First-principles data

Q: What does r²SCAN give for monoclinic ordered Al0.25In0.75P0.75Sb0.25 (Pm) (-1.2% strain applied along the [100] axis) (remark: without LO-TO splitting)?
A: The highest zone-center phonon frequency is 419 cm⁻¹.

Q: What does BEEF-vdW give for monoclinic cesium hydrosulfide (P2_1/m) (remark: without LO-TO splitting)?
A: The highest zone-center phonon frequency is 2620 cm⁻¹.

Task: estimate the PBEsol result for tetragonal Cu1 Ga1 Zn1 (P4/nmm) (remark: without LO-TO splitting).
Answer: highest zone-center phonon frequency 231 cm⁻¹

Task: estimate the r2SCAN+D3(BJ) result for monoclinic Mo2 S2 Se4 W1 (Cm) (+2.4% strain along [010], no Poisson relaxation) (remark: without LO-TO splitting).
Answer: highest zone-center phonon frequency 406 cm⁻¹